DFT results

aqueous-phase [Au(C2O4)(H2O)]− (linear, singlet, ligand bound by 1 carboxyl O; ligand, in any protonation state: oxalate) was studied in ωB97M-V/SMD//B3LYP-D4 with no outer waters, where its Au–O(carboxy) WBI equals 0.40 and its Au–OH2 Wiberg bond index equals 0.28.